| Crystal | Space group | System | Theory | Remark | Result |
|---|---|---|---|---|---|
| MoCoSi4 | R-3m | at 1.5 GPa | DFT-LDA | - | DOS near EF (about ±0.2 eV) 0.404 states/eV per atom |
| ReSeTe | P63mc, hexagonal | - | r2SCAN meta-GGA | - | DOS near EF (about ±0.2 eV) 0.783 states/eV per atom |
| AgAlCo2 | P-6m2, hexagonal | - | SCAN | - | DOS near EF (about ±0.2 eV) 0.516 states/eV per atom; mean Fermi velocity ⟨vF⟩ 3.956 10⁵ m/s; spin polarization ratio near the Fermi energy -30.27 %; largest local spin magnetic moment μ_spin 1.600 μ_B |
| elemental antimony (Sb) | P63/mmc, hexagonal | - | PBE+D3 | doubtful | DOS near EF (about ±0.2 eV) 0.454 states/eV per atom; E − E(Pm-3m) 117.9 meV atom⁻¹ |
| rock-salt hafnium(IV) carbide | - | +2% biaxial strain in the (001) plane | DFT (PBEsol) | - | DOS near EF (about ±0.2 eV) 0.143 states/eV per atom; energy relative to the unstrained structure 17.04 meV atom⁻¹; mean biaxial stress (tension positive) 10.89 GPa |
| Pt3S2Se4 | Cm, monoclinic | +1% uniaxial strain along [001] | DFT-LDA | - | DOS near EF (about ±0.2 eV) 0.199 states/eV per atom; energy relative to the unstrained structure 0.355 meV atom⁻¹; σ (uniaxial, tension positive) 0.767 GPa |
| Si3TiVZr | Amm2, orthorhombic | +1.5% shear strain between [001] and [010] | AM05 | - | DOS near EF (about ±0.2 eV) 0.479 states/eV per atom; energy relative to the unstrained structure 1.258 meV atom⁻¹; shear stress component 1.777 GPa |
| ordered NbS1.5Se0.5 | - | two-dimensional (2D) nanosheet | DFT (PBEsol) | - | DOS near EF (about ±0.2 eV) 0.809 states/eV per atom |
| C3NV4 | Pm-3m, cubic | - | DFT (PBEsol) | - | DOS near EF (about ±0.2 eV) 0.580 states/eV per atom; G_VRH 218.6 GPa; aggregate Young's modulus Y (VRH) 538.2 GPa; c11 692.8 GPa; c12 153.8 GPa; c44 190.0 GPa |
| CNTaZr | P3m1, trigonal | -1.2% uniaxial strain along [1-100] | r²SCAN+D3(BJ)-ATM | - | DOS near EF (about ±0.2 eV) 0.670 states/eV per atom; mean Fermi velocity ⟨vF⟩ 2.978 10⁵ m/s; energy relative to the unstrained structure 2.182 meV atom⁻¹; σ (uniaxial, tension positive) -5.026 GPa |
| ordered W0.5Mo0.5Si2 | C2/m, monoclinic | - | DFT (PBEsol) | - | DOS near EF (about ±0.2 eV) 0.082 states/eV per atom |
| ZrTaF6 | Fm-3m | - | r2SCAN meta-GGA | - | DOS near EF (about ±0.2 eV) 0.861 states/eV per atom |
| Ga2IN | P-6m2, hexagonal | on the lattice of Ga2NBr | DFT-LDA | - | DOS near EF (about ±0.2 eV) 0.170 states/eV per atom |
| Ti3MoSi4 | Pm | - | DFT (PBEsol) | - | DOS near EF (about ±0.2 eV) 0.603 states/eV per atom |
| C3GeSi3Sn | P3m1, trigonal | - | rev-vdW-DF2 | - | DOS near EF (about ±0.2 eV) 0.240 states/eV per atom |
| NbMoIr6 | P-6m2 | at 2.5 GPa | DFT-LDA | - | DOS near EF (about ±0.2 eV) 0.466 states/eV per atom |
| Se8TaTiZr2 | - | two-dimensional (2D) nanosheet | DFT (PBEsol) | doubtful | DOS near EF (about ±0.2 eV) 0.355 states/eV per atom |
| PbAlGeH | P3m1 | +3% uniaxial strain along [0001] | DFT (PBEsol) | - | DOS near EF (about ±0.2 eV) 0.125 states/eV per atom; energy relative to the unstrained structure 2.019 meV atom⁻¹; σ (uniaxial, tension positive) 1.061 GPa |
| Al5CoNi3Ru | Amm2, orthorhombic | +3% uniaxial strain along [010], other dimensions held | DFT (PBE) | - | DOS near EF (about ±0.2 eV) 0.474 states/eV per atom; spin polarization ratio near the Fermi energy -7.24 %; largest local spin magnetic moment μ_spin 0.655 μ_B; energy relative to the unstrained structure 9.895 meV atom⁻¹; σ (uniaxial, tension positive) 8.450 GPa |
| MoNTa | P4/nmm, tetragonal | - | DFT (PBE) | - | DOS near EF (about ±0.2 eV) 0.251 states/eV per atom |
| ordered Hf0.5Ti0.5IrSi2 | Pm, monoclinic | -2% uniaxial strain along [010] | rVV10 | - | DOS near EF (about ±0.2 eV) 0.564 states/eV per atom; energy relative to the unstrained structure 2.281 meV atom⁻¹; σ (uniaxial, tension positive) -2.367 GPa |
| CaNb2O6Pb | P4/mmm, tetragonal | - | DFT (PBE) | - | DOS near EF (about ±0.2 eV) 0.327 states/eV per atom |
| Pt2ScTa | Amm2, orthorhombic | - | DFT (PBEsol) | - | DOS near EF (about ±0.2 eV) 0.650 states/eV per atom; mean Fermi velocity ⟨vF⟩ 3.236 10⁵ m/s |
| SnSi2CGe2 | I-4m2 | +1.6% biaxial strain in the (001) plane | rev-vdW-DF2 | doubtful | DOS near EF (about ±0.2 eV) 0.284 states/eV per atom |
| Ge2PdPt3Si2 | Pm, monoclinic | +2% biaxial strain in the (001) plane | r²SCAN+rVV10 | - | DOS near EF (about ±0.2 eV) 0.222 states/eV per atom |
| GeMoPd | P4/nmm, tetragonal | on the lattice of IrPdGe | PW91 | - | DOS near EF (about ±0.2 eV) 0.814 states/eV per atom |
| orthorhombic platinum monosilicide | Pnma, orthorhombic | +2% uniaxial strain along [010] | WC | - | DOS near EF (about ±0.2 eV) 0.223 states/eV per atom |
| ordered PdNiSi0.5Ge1.5 | Pm, monoclinic | -1% biaxial strain in the (001) plane | DFT (PBEsol) | - | DOS near EF (about ±0.2 eV) 0.318 states/eV per atom; energy relative to the unstrained structure 1.954 meV atom⁻¹; mean biaxial stress (tension positive) -2.163 GPa |
| chromium ditelluride (CrTe2) | - | two-dimensional (2D) nanosheet, -0.8% uniaxial strain along a shortest lattice vector | DFT (PBE) | - | DOS near EF (about ±0.2 eV) 0.578 states/eV per atom; spin polarization ratio near the Fermi energy 67.02 %; largest local spin magnetic moment μ_spin 2.686 μ_B |
| Pd4AuAgSn4 | Pm | +3% shear strain between [100] and [010] | DFT-LDA | - | DOS near EF (about ±0.2 eV) 0.343 states/eV per atom; energy relative to the unstrained structure 1.004 meV atom⁻¹; shear stress component 0.598 GPa |
| hexagonal hafnium diboride | - | - | DFT-LDA | - | DOS near EF (about ±0.2 eV) 0.099 states/eV per atom |
| HfSeTe | P3m1 | +3% uniaxial strain along [11-20] | PBE+D3(BJ) | - | DOS near EF (about ±0.2 eV) 0.215 states/eV per atom; energy relative to the unstrained structure 6.468 meV atom⁻¹; σ (uniaxial, tension positive) 2.474 GPa |